{"compound": "Ni2CuAl", "space_group": "P4/mmm", "method": "PBEsol", "θD from elastic constants [K]": 506.8}